the aqueous cleavage of the Ga-N bond of Ga(OH)2(H2O)-NHGa(OH)2(H2O) (a cluster model of GaN) by H2SO4, 3 further explicit waters, etchant at 1 mol/L, its parts already together, a path on which the metal first binds the new group | PBE0-D3(BJ)/SMD//B3LYP-D4 (remark: this method missed its lab check; includes the metal's uptake of water; the metal may hold too few waters; forms with a further bridge, which can be much lower, were left out) | free energy of the pre-reaction complex with respect to the isolated reactants at 25 °C -46.8 kJ/mol | ΔG of the intermediate vs. separated reactants (bond intact, new ligand other than H2O on the metal, 25 °C) -67.9 kJ/mol | ΔG_TS2 relative to the free reactants (Ga-N breaking, T = 25 °C) -0.9 kJ/mol | G_rel of the product complex (25 °C, reference: infinitely separated reactants) -66.5 kJ/mol
the aqueous cleavage of the Si-O bond of Si(OH)F2-OSiH3 (a cluster model of SiO2) by F⁻, 1 further explicit water, etchant at 1 mol/L, associative path | PBE0-D3(BJ)/SMD//B3LYP-D4 (remark: this method missed its lab check; with so few waters the separated reactants lie too high, so the etchant seems too reactive) | free energy of the pre-reaction complex with respect to the isolated reactants at 25 °C -27.2 kJ/mol | Gibbs free energy of the first transition state (Si-F bond formation) relative to the separated reactants at 25 °C -4.5 kJ/mol | ΔG(INT) vs. separated reactants (adduct, 25 °C) -48.7 kJ/mol | ΔG‡ of the second TS (Si–O scission with H transfer, 25 °C) measured from the separated reactants 24.9 kJ/mol | G_rel of the product complex (25 °C, reference: infinitely separated reactants) -41.1 kJ/mol
the aqueous cleavage of the Ge-O bond of GeCl(OH)2-OGeH3 (a cluster model of GeO2) by OH⁻, 3 further explicit waters, etchant at 1 mol/L, associative path | r²SCAN-D4/SMD//B3LYP-D4 (remark: this method missed its lab check) | free energy of the pre-reaction complex with respect to the isolated reactants at 25 °C -24.5 kJ/mol | free energy of TS1 with respect to the isolated reactants at 25 °C (Ge–O formation with 2 H transfers) 4.5 kJ/mol | G_rel of the 1st intermediate (adduct, T = 25 °C, referenced to separated reactants) -48.4 kJ/mol | free energy of the second transition state (2 hydrogen transfers) with respect to the isolated reactants at 25 °C -1.6 kJ/mol | G(INT2, adduct) − G(separated reactants) at 25 °C -0.7 kJ/mol | TS3 free energy vs. free reactants (Ge-O bond rupture, 25 °C) 7.8 kJ/mol
Si–O bond cleavage in Si(OH)3-OSi(OH)3 (a cluster model of SiO2) by NH3 in aqueous solution, 3 additional explicit H₂O, etchant at 1 mol L⁻¹, associative reaction path | PBE0-D3(BJ)/SMD//B3LYP-D4 (remark: this method missed its lab check) | free energy of the pre-reaction complex with respect to the isolated reactants at 25 °C 1.0 kJ/mol | Gibbs free energy of the first transition state (Si-N bond formation) relative to the separated reactants at 25 °C 40.7 kJ/mol | ΔG(INT) vs. separated reactants (adduct, 25 °C) 26.7 kJ/mol | ΔG_TS2 relative to the free reactants (Si-O breaking, T = 25 °C) 92.2 kJ/mol | G_rel of the product complex (25 °C, reference: infinitely separated reactants) 42.2 kJ/mol
aqueous cleavage of the Si-Si bond of SiH-Si across the dimer of a nine-atom cage cut from Si(100) and capped with H (a cluster model of silicon) by water, in neat water with 3 additional explicit waters, direct route without adduct formation | LC-ωPBE-D3(BJ)/SMD//B3LYP-D4 (remark: this method missed its lab check) | free energy of the pre-reaction complex with respect to the isolated reactants at 25 °C 20.0 kJ/mol | G(TS1) − G(separated reactants) for Si–O formation, Si–Si cleavage and H transfer at 25 °C 105.9 kJ/mol | Gibbs energy with respect to the infinitely separated reactants of the intermediate with the bond cleaved and a new group attached to the centre at 25 °C 104.0 kJ/mol | free energy of the second transition state (2 hydrogen transfers) with respect to the isolated reactants at 25 °C 101.1 kJ/mol | G_rel of the product complex (25 °C, reference: infinitely separated reactants) -24.9 kJ/mol
Si-Si oxidation step for SiGe in aqueous H2O2 (cluster model: SiH2(OH)-Si(SiH3)(GeH3)2), 3 extra explicit H2O, [etchant] = 1 M, multistep oxidation pathway | ωB97M-V/C-PCM//B3LYP-D4 (remark: this method missed its lab check) | free energy of the pre-reaction complex with respect to the isolated reactants at 25 °C 29.5 kJ/mol | G_rel of the 1st intermediate (adduct, T = 25 °C, referenced to separated reactants) 86.4 kJ/mol | G(INT2, adduct) − G(separated reactants) at 25 °C 41.5 kJ/mol | Gibbs energy of the third transition state relative to the separated reactants (Si-O forms, Si-Si breaks, O-O breaks and H transfer, 25 °C) 85.1 kJ/mol | G_rel of the product complex (25 °C, reference: infinitely separated reactants) -478.7 kJ/mol
aqueous cleavage of the Zn-O bond of Zn(OH)(H2O)2-OSn(OH)3 (a cluster model of an oxide of In, Ga, Zn or Sn, such as IGZO or ITO) by F⁻, with 3 extra explicit water molecules and 1 M etchant, route where the new group first attaches to the metal | PBE0-D3(BJ)/SMD//B3LYP-D4 (remark: this method missed its lab check; includes the metal's uptake of water; the metal may hold too few waters; forms with a further bridge, which can be much lower, were left out) | free energy of the pre-reaction complex with respect to the isolated reactants at 25 °C -64.1 kJ/mol | Gibbs free energy of the first transition state (Zn-F bond formation) relative to the separated reactants at 25 °C -34.9 kJ/mol | ΔG of the intermediate vs. separated reactants (bond intact, new ligand other than H2O on the metal, 25 °C) -83.1 kJ/mol | ΔG_TS2 relative to the free reactants (Zn-O breaking, T = 25 °C) -48.1 kJ/mol | G_rel of the product complex (25 °C, reference: infinitely separated reactants) -70.7 kJ/mol
aqueous cleavage of the Si-N bond of Si(SiH3)(NH2)2-NHSiH3 (a cluster model of silicon-rich nitride) by HF with H3O⁺, with 3 extra water molecules treated explicitly, 1 mol L⁻¹ preassembled etchant, via an associative pathway | ωB97M-V/C-PCM//B3LYP-D4 (remark: this method missed its lab check) | free energy of the pre-reaction complex with respect to the isolated reactants at 25 °C -26.7 kJ/mol | G_rel of the 1st intermediate (adduct, T = 25 °C, referenced to separated reactants) -108.0 kJ/mol | ΔG(separated reactants → transition state 2) for forming the Si–O bond at 25 °C -76.8 kJ/mol | G(INT2, adduct) − G(separated reactants) at 25 °C -76.9 kJ/mol | Gibbs free energy of the third intermediate (adduct) relative to the separated reactants at 25 °C -64.3 kJ/mol | ΔG_TS4 relative to the sum of the isolated reactants (transfer of 2 H, T = 25 °C) -62.8 kJ/mol
aqueous cleavage of the Sb-O bond of Sb(OH)2-OSb(OH)2 (a cluster model of the native oxide of a III-V compound of Sb) by acid hydrolysis with H3O⁺, 3 additional explicit H₂O, etchant at 1 mol L⁻¹, associative reaction path | ωB97M-V/SMD//B3LYP-D4 (remark: this method missed its lab check; probably too high, as the hydronium must stay beside the bond) | free energy of the pre-reaction complex with respect to the isolated reactants at 25 °C 21.3 kJ/mol | G_rel of the 1st intermediate (adduct, T = 25 °C, referenced to separated reactants) 15.8 kJ/mol | relative Gibbs energy of TS2 (hydrogen transfer, 25 °C, separated reactants as zero) 26.1 kJ/mol | G(INT2, adduct) − G(separated reactants) at 25 °C 17.8 kJ/mol | relative Gibbs energy of the third transition state (hydrogen transfer, 25 °C, separated reactants = 0) 19.0 kJ/mol | Gibbs free energy of the third intermediate (adduct) relative to the separated reactants at 25 °C 17.0 kJ/mol
the aqueous cleavage of the Ge-Si bond of Ge(GeH3)2(OH)-SiH3 (a cluster model of SiGe) by water, 3 further explicit waters, in pure water, direct path with no adduct | ωB97M-V/C-PCM//B3LYP-D4 (remark: this method missed its lab check) | free energy of the pre-reaction complex with respect to the isolated reactants at 25 °C 19.9 kJ/mol | Gibbs energy of activation Δ‡G at 25 °C referenced to the separated reactants (Ge–O bond making, Ge–Si bond breaking, hydrogen transfer) 174.5 kJ/mol | G_rel of the product complex (25 °C, reference: infinitely separated reactants) 9.4 kJ/mol
aqueous cleavage of the Sn-O bond of Sn(OH)3-OZn(OH)(H2O)2 (a cluster model of an oxide of In, Ga, Zn or Sn, such as IGZO or ITO) by HCl, reactants plus 3 explicit H2O, preformed etchant complex conc. 1 M, incoming group attaches to the metal first | r²SCAN-D4/SMD//B3LYP-D4 (remark: this method missed its lab check; includes the metal's uptake of water; the metal may hold too few waters; forms with a further bridge, which can be much lower, were left out) | free energy of the pre-reaction complex with respect to the isolated reactants at 25 °C -131.6 kJ/mol | Gibbs free energy of the first transition state (Sn-Cl bond formation) relative to the separated reactants at 25 °C -104.0 kJ/mol | ΔG of the intermediate vs. separated reactants (bond intact, new ligand other than H2O on the metal, 25 °C) -152.4 kJ/mol | ΔG_TS2 relative to the free reactants (Sn-O breaking, T = 25 °C) -90.4 kJ/mol | G_rel of the product complex (25 °C, reference: infinitely separated reactants) -111.6 kJ/mol
the aqueous cleavage of the Si-Si bond of Si(SiH3)(SnH3)(OH)-SiH3 (a cluster model of SiGeSn) by OH⁻, 3 further explicit waters, etchant at 1 mol/L, associative path | r²SCAN-D4/SMD//B3LYP-D4 (remark: this method missed its lab check) | free energy of the pre-reaction complex with respect to the isolated reactants at 25 °C -23.8 kJ/mol | Gibbs free energy of the first transition state (Si-O bond formation and H transfer) relative to the separated reactants at 25 °C 29.0 kJ/mol | G_rel of the 1st intermediate (adduct, T = 25 °C, referenced to separated reactants) 28.6 kJ/mol | relative free energy of the bond-cleaved second intermediate bearing a new group on its center (25 °C, sum of isolated reactants set to zero) 5.1 kJ/mol | relative Gibbs energy of the third transition state (hydrogen transfer, 25 °C, separated reactants = 0) -1.4 kJ/mol | G_rel of the product complex (25 °C, reference: infinitely separated reactants) -90.5 kJ/mol